At the LDA on r²SCAN+rVV10 geometries level, a freestanding (001)-oriented ZrO₂ thin film 6 cation layers thick, cut from the ferroelectric orthorhombic Pca2_1 phase (polar axis [001], 1×2 slab with 2 OH⁻ added to the positively poled face and 2 H⁺ to the negatively poled face, 2 Zr replaced by Nd and 1 O removed per 53 Å² cell, Nd in the outermost cation layer of the negatively poled face) (remark: not checked against measurements) shows a solution energy of neodymium for host + hexagonal Nd₂O₃ → Nd-doped host + monoclinic ZrO₂ of -0.626 eV per Nd.